* thallium hexafluoroantimonate (No. 166), C2/m starting geometry: LDA G$_{VRH}$ 11.18 GPa, E$_{VRH}$ 30.45 GPa, elastic stiffness coefficient c$_{11}$ 65.78 GPa, elastic stiffness coefficient c$_{12}$ 30.52 GPa, elastic stiffness coefficient c$_{13}$ 17.47 GPa